Q: What does r²SCAN+rVV10 give for a monoclinic hafnium triselenide (001)/tetragonal copper aluminum disulfide (110) junction?
A: The work of separation is 0.380 J/m², the shortest distance across is 2.63 Å and the interface dipole is -0.244 eV.

Task: estimate the r²SCAN+rVV10 result for a trigonal SrZn2As2(0001)/hexagonal boron nitride (0001) junction.
Answer: work of separation 0.372 J/m², shortest distance across 3.19 Å and interface dipole 0.604 eV

Task: estimate the r²SCAN+rVV10 result for P-3m1 HfS2(0001) on P63mc AlN(0001)A.
Answer: work of separation 1.11 J/m², shortest distance across 1.69 Å and interface dipole 1.32 eV

Task: estimate the r²SCAN+rVV10 result for Im-3m Nb(110) on P213 RhSi(110).
Answer: work of separation 4.08 J/m², shortest distance across 2.46 Å and contact potential -0.453 eV

Q: What does r²SCAN+rVV10 give for P42/mnm MoO2(001) on I4/mcm Nb5Si3(100), fit 3?
A: The work of separation is 2.97 J/m², the shortest distance across is 1.98 Å and the contact potential is 0.925 eV.

Q: What does r²SCAN+rVV10 give for a rhombohedral cesium dichloroiodide (11-20)/tetragonal copper indium sulfide (101) junction, lattice match 2?
A: The work of separation is 0.265 J/m², the shortest distance across is 2.65 Å and the interface dipole is -1.26 eV.

Q: What does r²SCAN+rVV10 give for a chalcopyrite silver aluminum telluride (101)/tetragonal BaCu2O2(101) junction?
A: The work of separation is 1.03 J/m², the shortest distance across is 1.70 Å and the interface dipole is 1.79 eV.

Q: What does r²SCAN+rVV10 give for a rhombohedral SnSb2Te4(0001)/cubic silicon(100) junction, lattice match 4?
A: The work of separation is 0.895 J/m², the shortest distance across is 2.52 Å and the interface dipole is 0.184 eV.